Computed values

Formula & Symmetry & Case & Theory & Remark & Calculated band gap [eV] \\
\hline
Sc₂InGaO₆ & No. 146 & - & HSE06+D3(BJ)-ATM & - & 5.44 \\
In₄PAs₃ & No. 160 & +2.4% uniaxial strain along [11-20], other dimensions held & r2SCAN meta-GGA & doubtful: the gap is so narrow that the bands may be crossed or inverted & 0.10 \\
LaInGa & P-6m2 & -1.5% biaxial strain in the (10-10) plane & PBE+D3(BJ) & - & 0.00 \\
Y3Sc2AlN6 & P2/m & - & HSE06 hybrid DFT & - & 1.23 \\